First-principles data

1. Sc6SbS4 (Cmcm), Sc 2p, reference: scandium, in space group 194: r2SCAN binding energy relative to the Fermi level 398.94 eV, core-level shift 0.64 eV, initial-state contribution to the core-level shift 0.77 eV, screening contribution to ΔEB -0.13 eV